Computed values

Rh(CH2CHCH2)3 adsorbed on Rh(111) with an H precoverage of 5.1 nm⁻², 1.57 nm² cell / rev-vdW-DF2 (remark: this method missed its lab check on clean surfaces; it may split as it lands) / shift in adsorption energy vs. the clean surface (positive if weaker) 0.01 eV
Mo(CH2CHCH2)Cp(CO)2 adsorbed on Mo(110) precovered with 11.4 H per nm², 1.75 nm² cell / r2SCAN+rVV10//rev-vdW-DF2 (remark: the same calculation in rev-vdW-DF2 missed its lab check on clean surfaces; an adsorbed state may be short-lived; it may split as it lands) / shift in adsorption energy vs. the clean surface (positive if weaker) 1.88 eV
atomic O adsorbed on Ru(0001) precovered with 1.3 dmbd per nm², 1.59 nm² cell, dmbd: 2,3-dimethylbutadiene / optB88-vdW//rev-vdW-DF2 (remark: the same calculation in rev-vdW-DF2 missed its lab check on clean surfaces; the clean surface's cell may differ in width) / shift in adsorption energy vs. the clean surface (positive if weaker) -0.07 eV
atomic H adsorbed on Ni/Si-terminated NiSi(111) precovered with 13.0 Si per nm², 1.54 nm² cell / r2SCAN+rVV10//rev-vdW-DF2 (remark: the same calculation in rev-vdW-DF2 missed its lab check on clean surfaces; the search may have missed a lower arrangement of the layer; the clean surface's cell may differ in width) / shift in adsorption energy vs. the clean surface (positive if weaker) 0.05 eV
CH/MoSi2(112) adsorption system (tetragonal phase, Si-terminated, 7.3 Si/nm² preadsorbed), 1.24 nm² cell / RPBE//rev-vdW-DF2 (remark: the same calculation in rev-vdW-DF2 missed its lab check on clean surfaces; the surface itself rearranges; the search may have missed a lower arrangement of the layer) / shift in adsorption energy vs. the clean surface (positive if weaker) 0.36 eV
HF adsorbed on Ir(211) precovered with 12.8 F per nm², 1.09 nm² cell / r2SCAN+rVV10//rev-vdW-DF2 (remark: the same calculation in rev-vdW-DF2 missed its lab check on clean surfaces; the layer rearranges into a higher form than its reference, and a lower one may exist; an adsorbed state may be short-lived; it binds differently on the clean surface) / shift in adsorption energy vs. the clean surface (positive if weaker) -0.24 eV
cyclo[CCHCHCHCH] adsorbed on Si-terminated CoSi2(111) precovered with 2.0 Co(Cp) per nm², 1.49 nm² cell / optB88-vdW//rev-vdW-DF2 (remark: the same calculation in rev-vdW-DF2 missed its lab check on clean surfaces; the clean surface's cell may differ in width) / shift in adsorption energy vs. the clean surface (positive if weaker) 0.01 eV
Ir(EtCp)(cod) adsorbed on Al/Ir-terminated IrAl(110) precovered with 4.5 Al per nm², 1.79 nm² cell, cod: 1,5-cyclooctadiene / optB88-vdW//rev-vdW-DF2 (remark: the same calculation in rev-vdW-DF2 missed its lab check on clean surfaces; it binds differently on the clean surface) / shift in adsorption energy vs. the clean surface (positive if weaker) -1.88 eV